DFT results

## crystalline InGaZnO4 (R3m) at a substitutional Zr doping level of 1.4×10²¹/cm³ (Zn-site fraction 11.1%), crystal with separate Ga and Zn layers, neutral dopants in a periodic supercell, undoped r2SCAN lattice parameters, without SOC
TASK on r2SCAN geometries results
remark: the same calculation in HSE06 missed its lab check
Fermi energy measured from the top of the valence band: 4.519 eV
increase in the optical absorption threshold energy: 1.853 eV
electron Drude effective mass: 0.635 mₑ
bare free-carrier plasmon energy: 2.43 eV

## an isolated pair of neutral Cr and Os atoms, lowest electronic state found, classical scattering by the repulsive part of the potential, by centre-of-mass energy
scalar-relativistic MP2 results
remark: not checked against measurements; less sure, as one determinant describes the pair poorly; far from CCSD(T), as second order isn't enough
momentum transfer cross-section σmt at a collision energy of 100 eV: 3.83 Å²
momentum transfer cross-section σmt at a collision energy of 300 eV: 2.59 Å²
momentum transfer cross-section σmt at a collision energy of 1000 eV: 1.53 Å²
momentum transfer cross-section σmt at a collision energy of 3000 eV: 0.843 Å²

## amorphous indium zinc oxide with an atomic In:Zn ratio of 1:3, O atom (bonded to 1 In and 3 Zn; 2.99 Å from the defect) at interstitial H (charge -1; as H on metal; nearest metals In at 2.0 Å, In at 2.1 Å, Zn at 2.4 Å, Zn at 2.6 Å and Zn at 2.7 Å)
LAK on r2SCAN geometries results
remark: such values missed their lab check; a learned potential made the glass; usually not the lowest form at this charge
electric quadrupole coupling constant C_Q of the O-17 nucleus: -2.48 MHz

## the second transition state in the aqueous cleavage of the Si-Ge bond of Si(GeH3)F2-GeH3 (a cluster model of SiGe) by OH⁻, 3 further explicit waters, etchant at 1 mol/L, associative path; at this point: Si-Ge breaks
B3LYP-D4/C-PCM results
Si–Ge distance to the leaving group: 3.222 Å
absolute value of the imaginary frequency: 32 cm^-1

## low-density non-crystalline InGaZnO4 (mass density 5.53 g/cm³), O atom (bonded to 2 Ga and 1 Zn; 2.66 Å from the defect) at interstitial H (charge -1; as H on metal; nearest metals Ga at 1.7 Å, Zn at 1.8 Å, Zn at 2.1 Å, Zn at 3.3 Å and Ga at 3.7 Å)
r²SCAN results
remark: such values missed their lab check; a learned potential made the glass; usually not the lowest form at this charge; includes a lasting rearrangement of the glass
electric quadrupole coupling constant C_Q of the O-17 nucleus: 5.83 MHz
EFG asymmetry parameter η: 0.23

## gas-phase reaction SiEtCl3 → SiEtCl2 + Cl
r2SCAN-D4//PBE0-D3(BJ) results
bond dissociation enthalpy at 298 K: 455.5 kJ mol⁻¹

## alpha-AlF3 (space group R-3c), C interstitial
HSE06 results
remark: a lower state may be missing; a further charge may be stable; this method missed its lab check
lowest value of q among the stable charge states: -2 e

## O-site F dopant in amorphous InGaZnO (In/Ga/Zn = 1/4/1), on the O site with neighbors Zn (1.96 Å), Zn (1.98 Å), Ga (2.02 Å) and In (2.17 Å) in the pristine host
r²SCAN results
remark: a learned potential made the glass; not checked against measurements; one site in one model
(1-/1+) CTL below the CBM: -0.55 eV